{"compound": "Cs2PtI6", "space_group": "Fm-3m", "system": "+1.6% biaxial strain in the (111) plane", "method": "DFT (r2SCAN)", "electron effective mass [m_e]": 0.43}
{"compound": "GeSSe", "space_group": "P3m1", "method": "MS2", "remark": "doubtful: the gap is so narrow that the bands may be inverted", "electron effective mass [m_e]": 0.33}
{"compound": "Ga2AlPAs2", "space_group": "Pm", "method": "DFT (r2SCAN)", "electron effective mass [m_e]": 0.14}
{"compound": "SrSeO4", "space_group": "F-43m", "method": "DFT (PBEsol)", "electron effective mass [m_e]": 0.41}
{"compound": "InGaAlP3", "space_group": "P3m1", "method": "revTPSS", "electron effective mass [m_e]": 0.12}
{"compound": "Rb2LiVS4", "space_group": "Fddd", "system": "on the lattice of Cs2LiVS4", "method": "DFT (PBEsol)", "electron effective mass [m_e]": 1.79}
{"compound": "BiNbO4", "space_group": "P-4m2", "method": "DFT (PBE)", "electron effective mass [m_e]": 0.69}
{"compound": "Ga3AlB2N6", "space_group": "Cm", "method": "DFT (PBEsol)", "electron effective mass [m_e]": 0.39}
{"compound": "GaLuO3", "space_group": "R3c", "method": "DFT (PBEsol)", "electron effective mass [m_e]": 0.36}
{"compound": "InGa3Te2Se2", "space_group": "P3m1", "method": "PBE+D4", "electron effective mass [m_e]": 0.08}
{"compound": "ZnCdGaAl3O8", "space_group": "R3m", "system": "-0.75% biaxial strain in the (0001) plane", "method": "DFT (PBEsol)", "electron effective mass [m_e]": 0.30}
{"compound": "In2Al8P5Sb5", "space_group": "Cm", "method": "mBJ", "electron effective mass [m_e]": 0.44}